According to r2SCAN+rVV10, triclinic Bi2Mg3O7 (P-1) (NM calculation) has an average volume per atom of 12 Å3/atom. At the DFT (r2SCAN) level, YMn3O5 (R3m) shows an average volume per atom of 13 Å3/atom. At the DFT (r2SCAN) level, tetragonal Mn3TiN3 (P4/mmm) shows an average volume per atom of 10 Å3/atom. According to r2SCAN+rVV10, triclinic InHfPSe6 (P-1) has an average volume per atom of 26 Å3/atom. According to DFT (r2SCAN), YZn4Ge2 (R-3m) has an average volume per atom of 18 Å3/atom. At the r2SCAN+rVV10 level, tetragonal Ag5S3 (I4/m) shows an average volume per atom of 20 Å3/atom. At the r2SCAN+rVV10 level, tetragonal NaAlBi2 (P-421m) (NM calculation) shows an average volume per atom of 35 Å3/atom. According to r2SCAN+rVV10, SeO (Ama2) has an average volume per atom of 18 Å3/atom. At the DFT (r2SCAN) level, tetragonal FeCoAl3 (P4mm) shows an average volume per atom of 12 Å3/atom. According to DFT (r2SCAN), triclinic BeB2O4 (P-1) has an average volume per atom of 7 Å3/atom. According to DFT (r2SCAN), LaAl4Si3 (R-3m) has an average volume per atom of 20 Å3/atom. At the r2SCAN+rVV10 level, AgNbSiS4 (Pmma) shows an average volume per atom of 19 Å3/atom.